Calculated properties

[r2SCAN meta-GGA] YBi(PO4)2 (I-4m2): calculated band gap Eg = 5.4 eV
[r2SCAN meta-GGA] Mg4VPt15 (P4/mmm): smallest platinum–platinum separation d_min = 2.72 Å, nearest-neighbour V–Pt distance = 2.72 Å, nearest-neighbour Mg–Pt distance = 2.76 Å
[r²SCAN + SOC] C20H24N2O14Rb2 (P-1): VB spin splitting = 0.00 meV, valence-band spin-splitting coefficient α = 0.00 eV Å, CB spin splitting = 0.00 meV, conduction-band spin-splitting coefficient α = 0.00 eV Å
[r2SCAN meta-GGA] HfTiCo2Ir2Al2 (P-4m2): N(EF) including spin-orbit coupling = 0.28 per eV per atom, E_coh with spin-orbit coupling = 5.86 eV atom⁻¹